Q: What does DFT-HSE06 give for the (100) facet of tetragonal MnFe$_{7}$ in I4/mmm (slab thickness = 7.9 Å)?
A: The net spin moment is 2.92 μ_B/atom.

Q: What does DFT (LDA) give for the point defect Ta$_{\mathrm{Y}}$ in tetragonal Y$_{2}$RuNi in P4/mmm (substitution level 1/16)?
A: The density of states within about 0.4 eV of the Fermi energy is 0.524 states/eV per atom.